Relaxed structures from a DFT study of an adatom of Re on free-standing monolayer 2H-WS2

They can include metastable forms and reference structures, such as a clean host or a free molecule. Learned potentials proposed many of the starting structures, and made any amorphous part.

A slab (ReS72W36, charge +1, net moment 6 μB), relaxed in r2SCAN+rVV10:
109
Lattice="19.0199 0 0 -9.5099 16.4717 0 0 0 19" pbc="T T F"
S 6.34 1.831 6.945
S 9.51 1.831 6.944
S 4.756 4.576 6.946
S 7.925 4.575 6.942
S 11.094 4.576 6.945
S -3.17 7.317 6.949
S 3.171 7.32 6.945
S 6.34 7.32 6.942
S 9.509 7.32 6.942
S 12.679 7.321 6.944
S -4.755 10.065 6.944
S -1.584 10.064 6.945
S 1.586 10.065 6.945
S 4.756 10.065 6.945
S 7.925 10.064 6.945
S 11.095 10.065 6.944
S -6.343 12.812 6.948
S -3.171 12.812 6.945
S 0.003 12.812 6.945
S 3.175 12.813 6.949
S -4.758 15.559 6.949
S -1.585 15.557 6.944
S 1.589 15.559 6.949
S 0.003 1.831 6.973
S 3.171 1.833 6.952
S 12.68 1.833 6.951
S 15.849 1.832 6.973
S -1.584 4.571 6.959
S 1.588 4.574 6.953
S 14.262 4.575 6.951
S 0.001 7.316 6.95
S 6.343 12.809 6.951
S 9.509 12.808 6.951
S -7.928 15.558 6.959
S 4.761 15.559 6.959
S 7.926 15.554 6.972
W 3.172 0.003 8.518
W 6.341 0.001 8.509
W 9.51 0.001 8.509
W 12.68 0.003 8.518
W 4.761 2.747 8.512
W 7.925 2.747 8.507
W 11.09 2.747 8.511
W -1.584 2.754 8.53
W 1.602 2.754 8.521
W 14.248 2.755 8.519
W 0.003 5.49 8.519
W 3.175 5.494 8.513
W 6.342 5.491 8.507
W 9.509 5.491 8.506
W 12.676 5.494 8.511
W 15.847 5.49 8.518
W -1.585 8.235 8.51
W 1.587 8.236 8.51
W 4.757 8.235 8.507
W 7.925 8.233 8.506
W 11.093 8.234 8.506
W 14.263 8.236 8.508
W -3.17 10.981 8.507
W 0.001 10.981 8.507
W 3.171 10.98 8.509
W 6.34 10.975 8.511
W 9.511 10.975 8.511
W 12.679 10.979 8.508
W -4.755 13.726 8.51
W -1.584 13.727 8.507
W 1.587 13.727 8.51
W 4.758 13.724 8.518
W 7.926 13.707 8.519
W 11.094 13.723 8.517
W -9.501 16.467 8.53
W 6.335 16.468 8.53
S 0.011 1.836 10.095
S 3.186 1.833 10.082
S 6.346 1.831 10.073
S 9.506 1.831 10.072
S 12.665 1.834 10.08
S 15.84 1.837 10.093
S -1.585 4.589 10.087
S 1.596 4.587 10.082
S 4.762 4.579 10.074
S 7.926 4.576 10.07
S 11.089 4.579 10.073
S 14.254 4.587 10.08
S -3.172 7.325 10.075
S 0.002 7.326 10.075
S 3.174 7.325 10.073
S 6.342 7.32 10.07
S 9.509 7.32 10.07
S 12.677 7.324 10.072
S -4.755 10.066 10.071
S -1.585 10.067 10.071
S 1.585 10.066 10.071
S 4.754 10.062 10.072
S 7.925 10.059 10.073
S 11.097 10.061 10.072
S -6.336 12.806 10.074
S -3.168 12.81 10.071
S 0 12.811 10.071
S 3.168 12.808 10.074
S 6.337 12.796 10.08
S 9.516 12.795 10.08
S -7.912 15.548 10.087
S 7.926 15.544 10.093
S -4.749 15.555 10.074
S -1.584 15.556 10.071
S 1.581 15.556 10.074
S 4.745 15.55 10.086
Re 17.422 0.907 12.058

A slab (ReS72W36, charge +1, net moment 2 μB), relaxed in r2SCAN+rVV10:
109
Lattice="19.0199 0 0 -9.5099 16.4717 0 0 0 19" pbc="T T F"
S 0 1.836 7.307
S 3.18 1.837 7.29
S 6.344 1.833 7.296
S 9.51 1.832 7.295
S 12.676 1.833 7.298
S 15.839 1.837 7.29
S -1.586 4.575 7.311
S 1.586 4.574 7.311
S 4.758 4.578 7.3
S 7.927 4.579 7.296
S 11.094 4.579 7.296
S 14.262 4.578 7.301
S -3.17 7.32 7.303
S 0 7.313 7.309
S 3.171 7.32 7.302
S 6.342 7.324 7.3
S 9.51 7.325 7.3
S 12.678 7.324 7.3
S -4.754 10.064 7.302
S -1.584 10.061 7.302
S 1.585 10.062 7.303
S 4.755 10.065 7.303
S 7.928 10.07 7.307
S 11.092 10.07 7.306
S -6.338 12.808 7.308
S -3.169 12.808 7.302
S 0.001 12.807 7.299
S 3.171 12.809 7.303
S 6.339 12.809 7.309
S 9.51 12.811 7.308
S -7.911 15.549 7.301
S 7.912 15.549 7.303
S -4.744 15.552 7.298
S -1.58 15.554 7.295
S 1.582 15.554 7.296
S 4.745 15.552 7.3
W 9.511 16.458 8.815
W 3.19 0.016 8.861
W 6.35 0.001 8.859
W 9.51 0.001 8.859
W 12.671 0.002 8.86
W 15.831 0.018 8.862
W 1.616 2.732 8.871
W 4.763 2.748 8.865
W 7.929 2.749 8.859
W 11.092 2.749 8.86
W 14.257 2.748 8.866
W 17.402 2.732 8.87
W 0 5.484 8.875
W 3.176 5.493 8.866
W 6.344 5.493 8.862
W 9.51 5.493 8.861
W 12.676 5.493 8.863
W 15.844 5.493 8.867
W -4.756 8.235 8.865
W -1.586 8.233 8.868
W 1.586 8.233 8.868
W 4.756 8.235 8.865
W 7.926 8.237 8.866
W 11.094 8.237 8.866
W -6.337 10.977 8.868
W -3.168 10.978 8.865
W 0 10.978 8.865
W 3.169 10.978 8.866
W 6.338 10.977 8.869
W 9.51 10.983 8.876
W -4.751 13.725 8.867
W -1.583 13.725 8.862
W 1.584 13.725 8.863
W 4.752 13.726 8.869
W 7.928 13.72 8.88
W 11.094 13.719 8.878
S -0.001 1.817 10.424
S 3.191 1.829 10.435
S 6.351 1.831 10.423
S 9.51 1.831 10.422
S 12.669 1.832 10.425
S 15.83 1.831 10.436
S -1.596 4.576 10.43
S 1.596 4.576 10.43
S 4.763 4.579 10.427
S 7.928 4.577 10.424
S 11.092 4.577 10.425
S 14.257 4.58 10.428
S -3.172 7.322 10.431
S 0 7.319 10.433
S 3.173 7.322 10.43
S 6.342 7.32 10.427
S 9.51 7.32 10.428
S 12.678 7.321 10.428
S -4.751 10.062 10.43
S -1.584 10.064 10.429
S 1.584 10.064 10.43
S 4.752 10.062 10.43
S 7.923 10.062 10.433
S 11.098 10.062 10.433
S -6.329 12.801 10.432
S -3.165 12.809 10.428
S 0 12.81 10.427
S 3.165 12.809 10.429
S 6.331 12.801 10.434
S 9.511 12.813 10.443
S -4.735 15.559 10.425
S -1.579 15.556 10.424
S 1.58 15.556 10.425
S 4.737 15.56 10.426
S -7.862 15.55 10.459
S 7.865 15.553 10.461
Re 9.513 16.452 11.71

A slab (ReS72W36, charge +1, net moment 6 μB), relaxed in HSE06:
109
Lattice="18.9535 0 0 -9.4768 16.4142 0 0 0 19" pbc="T T F"
S 9.478 1.825 6.948
S 7.898 4.56 6.947
S 11.056 4.56 6.947
S -3.16 7.295 6.949
S 3.16 7.295 6.949
S 6.319 7.295 6.948
S 9.476 7.294 6.947
S 12.635 7.295 6.947
S -4.739 10.031 6.949
S -1.58 10.031 6.949
S 1.58 10.031 6.949
S 4.739 10.031 6.949
S 0.001 12.768 6.949
S -1.579 15.504 6.949
S 1.58 15.504 6.95
S 0.001 1.822 6.977
S 3.162 1.825 6.958
S 6.319 1.825 6.951
S 12.636 1.826 6.951
S 15.793 1.826 6.958
S -1.582 4.557 6.957
S 1.583 4.556 6.957
S 4.74 4.56 6.951
S 14.213 4.561 6.95
S 0 7.292 6.951
S 7.898 10.029 6.95
S 11.055 10.029 6.95
S -6.322 12.766 6.956
S -3.161 12.769 6.951
S 3.162 12.769 6.952
S 6.323 12.766 6.957
S 9.477 12.763 6.958
S -7.899 15.503 6.977
S -4.74 15.507 6.957
S 4.741 15.507 6.957
S 7.899 15.503 6.977
W 0 0 8.53
W 3.17 0.01 8.523
W 6.322 0.002 8.511
W 9.477 0.001 8.507
W 12.633 0.003 8.511
W 15.785 0.01 8.523
W 1.594 2.741 8.523
W 4.745 2.739 8.514
W 7.9 2.737 8.507
W 11.055 2.737 8.507
W 14.209 2.741 8.514
W 17.361 2.741 8.522
W -3.163 5.475 8.511
W 0 5.471 8.514
W 3.163 5.474 8.511
W 6.321 5.472 8.508
W 9.477 5.471 8.506
W 12.633 5.473 8.507
W -4.74 8.207 8.507
W -1.58 8.207 8.508
W 1.58 8.207 8.508
W 4.74 8.207 8.507
W 7.898 8.204 8.507
W 11.055 8.204 8.507
W -3.159 10.943 8.508
W 0 10.943 8.507
W 3.159 10.943 8.508
W 6.318 10.938 8.511
W 9.476 10.935 8.514
W 12.636 10.938 8.511
W -4.739 13.679 8.514
W -1.579 13.679 8.508
W 1.58 13.68 8.508
W 4.74 13.679 8.514
W 7.901 13.664 8.522
W 11.054 13.664 8.522
S 3.177 1.834 10.081
S 6.327 1.826 10.07
S 9.478 1.825 10.066
S 12.628 1.827 10.07
S 15.778 1.835 10.081
S 0 1.853 10.085
S -1.586 4.573 10.074
S 1.586 4.572 10.074
S 4.745 4.566 10.07
S 7.9 4.56 10.066
S 11.054 4.561 10.066
S 14.209 4.567 10.07
S -3.161 7.299 10.067
S 0 7.298 10.068
S 3.161 7.299 10.067
S 6.319 7.294 10.066
S 9.477 7.292 10.066
S 12.634 7.295 10.066
S -4.736 10.028 10.067
S -1.579 10.032 10.066
S 1.579 10.032 10.066
S 4.736 10.028 10.067
S 7.895 10.022 10.07
S 11.058 10.022 10.07
S 9.477 12.746 10.081
S -6.31 12.754 10.074
S -3.156 12.766 10.068
S 0.001 12.767 10.066
S 3.157 12.766 10.068
S 6.311 12.755 10.074
S -7.872 15.487 10.085
S -4.724 15.502 10.074
S -1.575 15.502 10.067
S 1.576 15.503 10.067
S 4.725 15.502 10.074
S 7.873 15.487 10.086
Re 0.002 0.002 12.053

A slab (ReS72W36, charge +1, net moment 6 μB), relaxed in HSE06:
109
Lattice="18.9535 0 0 -9.4768 16.4142 0 0 0 19" pbc="T T F"
S 0.004 1.826 6.918
S 3.16 1.828 6.903
S 6.319 1.825 6.898
S 9.476 1.825 6.898
S 12.635 1.828 6.904
S 15.791 1.826 6.918
S -1.58 4.558 6.907
S 1.583 4.559 6.904
S 4.74 4.56 6.899
S 7.897 4.56 6.897
S 11.055 4.56 6.899
S 14.211 4.559 6.904
S -3.16 7.293 6.901
S 0.001 7.293 6.901
S 3.16 7.295 6.898
S 6.319 7.295 6.897
S 9.476 7.294 6.897
S 12.634 7.295 6.898
S -4.739 10.03 6.897
S -1.579 10.03 6.897
S 1.58 10.03 6.898
S 4.739 10.03 6.898
S 7.897 10.029 6.899
S 11.055 10.029 6.898
S -6.32 12.766 6.9
S -3.16 12.767 6.897
S 0.001 12.767 6.897
S 3.162 12.767 6.901
S 6.321 12.763 6.903
S 9.475 12.763 6.903
S -7.899 15.503 6.906
S -4.74 15.504 6.901
S -1.58 15.503 6.897
S 1.581 15.505 6.901
S 4.74 15.503 6.907
S 7.898 15.498 6.918
W 3.16 0.003 8.463
W 6.319 0.001 8.457
W 9.476 0.001 8.457
W 12.635 0.002 8.463
W -1.579 2.743 8.47
W 1.594 2.744 8.467
W 4.743 2.738 8.46
W 7.897 2.737 8.457
W 11.052 2.737 8.46
W 14.201 2.744 8.467
W 0.003 5.472 8.463
W 3.163 5.474 8.46
W 6.319 5.472 8.457
W 9.475 5.472 8.457
W 12.631 5.475 8.46
W 15.791 5.472 8.463
W -4.74 8.207 8.457
W -1.58 8.207 8.458
W 1.581 8.207 8.457
W 4.74 8.206 8.457
W 7.897 8.205 8.457
W 11.054 8.206 8.457
W -6.318 10.941 8.457
W -3.159 10.943 8.455
W 0 10.943 8.455
W 3.159 10.942 8.457
W 6.317 10.938 8.46
W 9.477 10.937 8.46
W -4.739 13.678 8.457
W -1.579 13.679 8.455
W 1.58 13.679 8.457
W 4.74 13.676 8.463
W 7.898 13.662 8.466
W 11.056 13.675 8.463
W -9.47 16.41 8.469
W 6.312 16.411 8.47
S 0.005 1.826 10.028
S 3.173 1.826 10.023
S 6.322 1.824 10.017
S 9.473 1.824 10.017
S 12.622 1.826 10.023
S 15.791 1.827 10.028
S -1.58 4.572 10.025
S 1.588 4.57 10.023
S 4.744 4.562 10.018
S 7.897 4.56 10.016
S 11.051 4.562 10.018
S 14.206 4.571 10.023
S -3.161 7.3 10.017
S 0.001 7.3 10.017
S 3.161 7.299 10.017
S 6.319 7.295 10.016
S 9.476 7.295 10.016
S 12.633 7.299 10.017
S -4.738 10.031 10.015
S -1.579 10.032 10.014
S 1.579 10.031 10.015
S 4.736 10.027 10.017
S 7.897 10.025 10.018
S 11.058 10.027 10.017
S -6.315 12.762 10.017
S -3.158 12.766 10.014
S -0.001 12.766 10.014
S 3.156 12.763 10.017
S 6.313 12.754 10.022
S 9.482 12.753 10.022
S -7.887 15.495 10.024
S -4.734 15.501 10.017
S -1.58 15.501 10.015
S 1.575 15.502 10.017
S 4.728 15.496 10.024
S 7.898 15.497 10.028
Re 17.373 0.903 12.103

A slab (ReS72W36, charge +1, net moment 4 μB), relaxed in HSE06:
109
Lattice="18.9535 0 0 -9.4768 16.4142 0 0 0 19" pbc="T T F"
S 9.476 1.827 7.243
S 12.637 1.827 7.25
S 7.897 4.563 7.247
S 11.056 4.563 7.246
S -1.58 10.029 7.249
S 1.581 10.029 7.25
S 0.001 12.765 7.245
S -1.579 15.502 7.244
S 1.579 15.502 7.243
S 0.001 1.811 7.305
S 3.16 1.827 7.264
S 6.316 1.828 7.251
S 15.792 1.828 7.26
S -1.577 4.558 7.265
S 1.579 4.557 7.268
S 4.738 4.559 7.256
S 14.215 4.56 7.254
S -3.159 7.295 7.252
S 0.001 7.29 7.257
S 3.16 7.294 7.254
S 6.319 7.297 7.252
S 9.476 7.298 7.252
S 12.634 7.297 7.251
S -4.741 10.03 7.253
S 4.741 10.031 7.255
S 7.901 10.034 7.263
S 11.052 10.034 7.262
S -6.325 12.766 7.269
S -3.163 12.767 7.251
S 3.164 12.767 7.253
S 6.326 12.766 7.271
S 9.476 12.769 7.282
S -7.902 15.501 7.303
S -4.739 15.504 7.259
S 4.74 15.502 7.259
S 7.905 15.501 7.304
W 3.177 0.014 8.83
W 6.327 0.002 8.808
W 9.477 0.001 8.801
W 12.627 0.002 8.807
W 15.778 0.017 8.827
W 1.6 2.74 8.839
W 4.744 2.739 8.821
W 7.9 2.738 8.805
W 11.054 2.738 8.804
W 14.21 2.739 8.818
W 17.351 2.739 8.835
W -3.163 5.476 8.814
W 0 5.472 8.824
W 3.163 5.476 8.817
W 6.321 5.473 8.81
W 9.477 5.472 8.807
W 12.633 5.473 8.808
W -4.739 8.206 8.81
W -1.58 8.208 8.811
W 1.58 8.208 8.812
W 4.739 8.206 8.812
W 7.898 8.205 8.814
W 11.056 8.205 8.813
W -6.315 10.936 8.82
W -3.158 10.941 8.809
W 0 10.942 8.806
W 3.158 10.942 8.81
W 6.316 10.937 8.821
W 9.477 10.937 8.832
W -4.736 13.677 8.819
W -1.578 13.679 8.804
W 1.578 13.679 8.805
W 4.737 13.677 8.82
W 7.894 13.661 8.849
W 11.061 13.66 8.847
W 9.479 16.406 8.853
S 3.177 1.832 10.391
S 6.331 1.825 10.369
S 9.477 1.824 10.362
S 12.624 1.825 10.368
S 15.776 1.833 10.389
S -0.005 1.882 10.423
S -1.591 4.577 10.382
S 1.59 4.578 10.385
S 4.746 4.567 10.374
S 7.901 4.559 10.366
S 11.054 4.559 10.365
S 14.208 4.567 10.372
S -3.161 7.3 10.371
S 0 7.303 10.373
S 3.161 7.301 10.372
S 6.318 7.293 10.371
S 9.477 7.29 10.37
S 12.636 7.293 10.369
S -4.731 10.025 10.371
S -1.577 10.033 10.367
S 1.577 10.033 10.368
S 4.731 10.025 10.373
S 7.893 10.019 10.381
S 11.062 10.019 10.38
S -6.296 12.746 10.387
S 6.297 12.747 10.389
S 9.477 12.749 10.402
S -3.15 12.764 10.368
S 0 12.767 10.363
S 3.15 12.765 10.369
S -7.808 15.47 10.434
S -4.71 15.502 10.375
S -1.571 15.502 10.363
S 1.572 15.502 10.363
S 4.712 15.504 10.374
S 7.813 15.478 10.432
Re -0.005 0.039 11.757

A slab (ReS72W36, net moment 3 μB), relaxed in HSE06:
109
Lattice="18.9535 0 0 -9.4768 16.4142 0 0 0 19" pbc="T T F"
S 11.046 4.554 7.349
S 14.21 4.553 7.347
S -3.155 7.298 7.335
S 12.63 7.292 7.337
S -4.734 10.032 7.336
S -1.572 10.035 7.344
S 11.047 10.03 7.35
S 3.142 1.812 7.44
S 6.299 1.825 7.39
S 9.467 1.822 7.364
S 12.634 1.82 7.362
S 15.792 1.822 7.376
S 1.583 4.533 7.402
S 4.731 4.543 7.39
S -1.573 4.557 7.364
S 7.885 4.553 7.366
S 0.009 7.288 7.358
S 3.161 7.288 7.368
S 6.312 7.288 7.365
S 9.467 7.29 7.351
S 1.588 10.032 7.357
S 4.743 10.033 7.366
S 7.894 10.032 7.366
S -6.318 12.774 7.367
S -3.162 12.777 7.358
S 0.006 12.772 7.356
S 3.173 12.773 7.37
S 6.332 12.778 7.386
S 9.475 12.766 7.382
S -4.76 15.517 7.404
S -1.585 15.507 7.367
S 1.583 15.504 7.363
S 4.755 15.506 7.384
S 7.93 15.52 7.44
S 0.007 1.8 7.459
S -7.917 15.521 7.467
W 9.478 -0.001 8.922
W 12.634 0.001 8.926
W 7.895 2.734 8.931
W 11.051 2.736 8.915
W 14.206 2.741 8.924
W 17.335 2.752 8.944
W -0.003 5.477 8.933
W 3.161 5.478 8.942
W 6.316 5.47 8.932
W 9.473 5.469 8.913
W 12.63 5.472 8.9
W 15.785 5.483 8.9
W -4.739 8.206 8.891
W -1.579 8.21 8.901
W 1.581 8.211 8.918
W 4.739 8.208 8.924
W 7.895 8.202 8.918
W 11.054 8.201 8.902
W -3.155 10.941 8.901
W 0.003 10.944 8.909
W 3.162 10.944 8.922
W 6.318 10.94 8.929
W 9.477 10.932 8.928
W 12.642 10.927 8.902
W -4.734 13.673 8.935
W -1.575 13.677 8.918
W 1.583 13.68 8.921
W 4.745 13.682 8.939
W -3.152 16.412 8.942
W 0.004 0.008 9.021
W 3.169 0 9.005
W 15.789 0.03 8.953
W 1.586 2.743 9.001
W 4.737 2.734 8.971
W 11.053 13.636 8.951
W 7.92 13.659 8.958
S 6.334 1.821 10.506
S 9.481 1.823 10.48
S 12.625 1.83 10.479
S 15.767 1.845 10.509
S -1.612 4.6 10.479
S 1.583 4.603 10.513
S 4.744 4.574 10.506
S 7.903 4.562 10.483
S 11.057 4.563 10.467
S 14.205 4.576 10.464
S -3.166 7.306 10.455
S -0.008 7.31 10.474
S 3.158 7.311 10.486
S 6.32 7.298 10.482
S 9.481 7.292 10.468
S 12.638 7.295 10.454
S -4.731 10.018 10.456
S -1.58 10.03 10.461
S 1.577 10.035 10.474
S 4.736 10.03 10.483
S 7.897 10.017 10.482
S 11.067 10.012 10.467
S -6.296 12.715 10.483
S 9.482 12.732 10.514
S -3.148 12.751 10.475
S 0.003 12.762 10.474
S 3.156 12.765 10.484
S 6.316 12.753 10.498
S -4.695 15.483 10.515
S -1.565 15.493 10.485
S 1.578 15.501 10.481
S 4.726 15.509 10.495
S 3.169 1.83 10.556
S 7.848 15.476 10.593
S -0.066 2.066 10.681
S -7.705 15.315 10.699
Re 0.122 0.06 11.665

A slab (ReS72W36, net moment 3 μB), relaxed in HSE06:
109
Lattice="18.9535 0 0 -9.4768 16.4142 0 0 0 19" pbc="T T F"
S 0 1.828 7.317
S 3.164 1.826 7.304
S 6.317 1.824 7.309
S 9.477 1.824 7.307
S 12.637 1.824 7.309
S 15.79 1.826 7.304
S -1.578 4.566 7.309
S 1.579 4.566 7.309
S 4.738 4.558 7.309
S 7.897 4.559 7.307
S 11.057 4.559 7.306
S 14.215 4.558 7.309
S -3.158 7.298 7.307
S 0 7.295 7.31
S 3.159 7.297 7.307
S 6.318 7.295 7.307
S 9.477 7.295 7.307
S 12.636 7.295 7.307
S -4.736 10.03 7.307
S -1.579 10.031 7.308
S 1.579 10.031 7.308
S 4.736 10.03 7.307
S 7.899 10.031 7.309
S 11.055 10.032 7.309
S -6.311 12.764 7.309
S -3.158 12.766 7.31
S 0 12.765 7.308
S 3.159 12.766 7.31
S 6.311 12.764 7.309
S 9.477 12.761 7.304
S -7.893 15.5 7.317
S -4.733 15.498 7.309
S -1.577 15.501 7.307
S 1.578 15.501 7.307
S 4.733 15.498 7.309
S 7.893 15.5 7.317
W 0 -0.001 8.839
W 3.168 0.012 8.868
W 6.323 -0.001 8.865
W 9.477 -0.001 8.865
W 12.631 -0.001 8.865
W 15.786 0.012 8.868
W 1.594 2.737 8.867
W 4.739 2.735 8.871
W 7.898 2.736 8.865
W 11.056 2.736 8.865
W 14.216 2.736 8.871
W 17.36 2.737 8.868
W -3.161 5.476 8.865
W 0 5.473 8.869
W 3.161 5.476 8.865
W 6.319 5.471 8.865
W 9.477 5.471 8.864
W 12.635 5.472 8.865
W -4.738 8.207 8.865
W -1.58 8.209 8.867
W 1.58 8.208 8.867
W 4.738 8.207 8.865
W 7.898 8.206 8.865
W 11.056 8.206 8.865
W -6.315 10.939 8.865
W -3.158 10.942 8.867
W 0 10.943 8.867
W 3.158 10.942 8.867
W 6.315 10.939 8.865
W 9.477 10.943 8.871
W -4.737 13.677 8.87
W -1.578 13.678 8.867
W 1.578 13.678 8.867
W 4.737 13.677 8.87
W 7.903 13.664 8.868
W 11.051 13.664 8.868
S 3.158 1.823 10.431
S 6.322 1.823 10.425
S 9.477 1.824 10.423
S 12.633 1.823 10.424
S 15.796 1.823 10.431
S -1.586 4.566 10.425
S 1.586 4.566 10.425
S 4.74 4.562 10.424
S 7.898 4.56 10.423
S 11.056 4.56 10.423
S 14.214 4.563 10.424
S -3.16 7.298 10.425
S 0 7.298 10.425
S 3.16 7.298 10.425
S 6.318 7.295 10.423
S 9.477 7.294 10.423
S 12.636 7.295 10.423
S -4.736 10.029 10.425
S -1.579 10.031 10.426
S 1.579 10.031 10.426
S 4.736 10.029 10.425
S 7.895 10.028 10.425
S 11.058 10.028 10.424
S -6.315 12.757 10.425
S -3.156 12.765 10.425
S 0 12.766 10.426
S 3.157 12.765 10.425
S 6.315 12.757 10.425
S 9.477 12.768 10.431
S -4.729 15.504 10.425
S -1.577 15.502 10.425
S 1.577 15.502 10.425
S 4.729 15.504 10.425
S 0 1.869 10.472
S -7.858 15.479 10.472
S 7.858 15.479 10.472
Re 0 0 11.696

A slab (ReS72W36, net moment 1 μB), relaxed in HSE06:
109
Lattice="18.9535 0 0 -9.4768 16.4142 0 0 0 19" pbc="T T F"
S 9.471 1.822 7.343
S 12.636 1.823 7.347
S 7.889 4.554 7.343
S 11.05 4.556 7.335
S 14.212 4.555 7.338
S -3.156 7.297 7.329
S 0.005 7.288 7.344
S 3.159 7.291 7.345
S 6.314 7.29 7.343
S 9.471 7.292 7.335
S 12.633 7.293 7.328
S -4.736 10.033 7.329
S -1.574 10.034 7.334
S 1.586 10.033 7.341
S 4.742 10.034 7.345
S 7.897 10.031 7.347
S 11.051 10.03 7.339
S -3.163 12.774 7.344
S 0.005 12.77 7.341
S -1.582 15.504 7.346
S 1.584 15.503 7.345
S -0.001 1.79 7.432
S 3.148 1.817 7.39
S 6.304 1.824 7.36
S 15.789 1.823 7.361
S 1.577 4.541 7.371
S 4.732 4.547 7.359
S -1.575 4.554 7.352
S -6.321 12.773 7.353
S 3.174 12.775 7.354
S 6.334 12.78 7.369
S 9.475 12.762 7.361
S -7.927 15.517 7.431
S -4.755 15.509 7.372
S 4.759 15.509 7.369
S 7.938 15.526 7.431
W 9.478 -0.001 8.902
W 12.633 0.003 8.908
W 15.793 0.043 8.938
W 4.736 2.734 8.934
W 7.895 2.735 8.906
W 11.051 2.737 8.898
W 14.207 2.742 8.913
W 17.336 2.742 8.929
W -0.002 5.473 8.915
W 3.161 5.476 8.913
W 6.316 5.47 8.906
W 9.474 5.469 8.895
W 12.63 5.473 8.89
W 15.787 5.481 8.893
W -4.738 8.207 8.885
W -1.579 8.21 8.891
W 1.581 8.21 8.9
W 4.738 8.208 8.901
W 7.896 8.202 8.898
W 11.055 8.202 8.89
W -3.156 10.942 8.892
W 0.003 10.944 8.896
W 3.162 10.945 8.904
W 6.319 10.938 8.908
W 9.478 10.932 8.913
W 12.64 10.932 8.894
W 11.043 13.642 8.93
W -4.738 13.675 8.916
W -1.576 13.678 8.901
W 1.583 13.68 8.904
W 4.749 13.684 8.924
W 7.933 13.655 8.937
W -3.154 16.413 8.913
W 0.016 0.008 9.007
W 3.164 0.011 8.957
W 1.592 2.734 8.957
S -3.163 7.304 10.448
S 12.637 7.295 10.445
S -4.733 10.022 10.448
S 3.166 1.827 10.517
S 6.329 1.821 10.475
S 9.477 1.823 10.459
S 12.623 1.829 10.464
S 15.771 1.847 10.5
S -1.604 4.588 10.467
S 1.587 4.588 10.482
S 4.742 4.57 10.475
S 7.9 4.561 10.46
S 11.054 4.563 10.452
S 14.205 4.576 10.456
S -0.004 7.306 10.458
S 3.159 7.305 10.463
S 6.318 7.295 10.459
S 9.478 7.291 10.452
S -1.578 10.031 10.451
S 1.579 10.033 10.458
S 4.737 10.028 10.463
S 7.896 10.016 10.464
S 11.065 10.014 10.456
S -6.305 12.731 10.468
S 6.321 12.749 10.476
S 9.485 12.734 10.501
S -3.151 12.758 10.459
S 0.002 12.764 10.458
S 3.158 12.766 10.466
S -4.71 15.494 10.482
S -1.57 15.497 10.463
S 1.577 15.502 10.463
S 4.726 15.513 10.476
S -0.042 2.009 10.641
S -7.759 15.374 10.64
S 7.82 15.456 10.611
Re 0.062 0.038 11.672

A slab (ReS72W36, net moment 5 μB), relaxed in HSE06:
109
Lattice="18.9535 0 0 -9.4768 16.4142 0 0 0 19" pbc="T T F"
S -0.001 1.803 7.215
S 3.162 1.826 7.173
S 6.318 1.825 7.169
S 9.478 1.825 7.167
S 12.639 1.826 7.173
S 15.798 1.826 7.184
S -1.578 4.554 7.186
S 1.577 4.557 7.18
S 4.739 4.56 7.172
S 7.899 4.562 7.168
S 11.058 4.562 7.171
S 14.218 4.559 7.178
S -3.158 7.293 7.178
S -0.001 7.289 7.18
S 3.158 7.295 7.173
S 6.319 7.297 7.172
S 9.479 7.298 7.174
S 12.637 7.297 7.176
S -4.74 10.032 7.18
S -1.581 10.029 7.175
S 1.58 10.029 7.173
S 4.74 10.031 7.175
S 7.901 10.034 7.181
S 11.055 10.035 7.184
S -6.326 12.769 7.191
S -3.164 12.766 7.177
S 0 12.765 7.171
S 3.163 12.767 7.174
S 6.326 12.767 7.187
S 9.479 12.772 7.199
S -7.91 15.505 7.215
S -4.741 15.502 7.177
S -1.579 15.501 7.167
S 1.58 15.501 7.168
S 4.742 15.505 7.179
S 7.904 15.503 7.214
W 3.166 0.018 8.738
W 6.323 0.002 8.727
W 9.477 0 8.725
W 12.63 0.002 8.73
W 15.785 0.011 8.745
W 1.597 2.73 8.741
W 4.743 2.738 8.732
W 7.899 2.737 8.725
W 11.056 2.737 8.728
W 14.212 2.738 8.738
W -3.159 5.472 8.739
W 0 5.468 8.741
W 3.161 5.473 8.732
W 6.32 5.472 8.728
W 9.478 5.472 8.729
W 12.635 5.472 8.733
W -4.737 8.206 8.736
W -1.579 8.207 8.735
W 1.58 8.206 8.733
W 4.738 8.206 8.731
W 7.898 8.206 8.734
W 11.057 8.206 8.736
W -6.317 10.94 8.743
W -3.158 10.942 8.735
W 0 10.942 8.731
W 3.158 10.942 8.732
W 6.317 10.938 8.739
W 9.477 10.939 8.747
W -4.739 13.679 8.74
W -1.579 13.679 8.729
W 1.579 13.678 8.728
W 4.738 13.678 8.738
W 17.366 2.734 8.752
W -7.894 13.673 8.763
W 7.895 13.668 8.758
W 9.472 16.406 8.778
S 3.172 1.832 10.305
S 6.325 1.826 10.286
S 9.477 1.824 10.284
S 12.629 1.825 10.29
S 15.785 1.831 10.31
S -1.582 4.566 10.304
S 1.588 4.562 10.296
S 4.744 4.562 10.289
S 7.899 4.559 10.286
S 11.055 4.559 10.288
S 14.211 4.562 10.295
S -3.158 7.297 10.295
S 0.002 7.296 10.294
S 3.16 7.295 10.291
S 6.318 7.293 10.289
S 9.477 7.291 10.291
S 12.636 7.293 10.293
S -4.733 10.028 10.296
S -1.577 10.032 10.292
S 1.579 10.031 10.29
S 4.734 10.026 10.292
S 7.895 10.023 10.298
S 11.058 10.024 10.301
S -6.304 12.758 10.309
S -3.154 12.768 10.292
S 0 12.767 10.287
S 3.154 12.766 10.29
S 6.303 12.753 10.304
S 9.478 12.755 10.317
S -4.725 15.509 10.291
S -1.576 15.503 10.286
S 1.574 15.502 10.286
S 4.721 15.503 10.294
S 0.013 1.85 10.366
S -7.843 15.498 10.36
S 7.831 15.476 10.354
Re 0.015 0.038 11.833
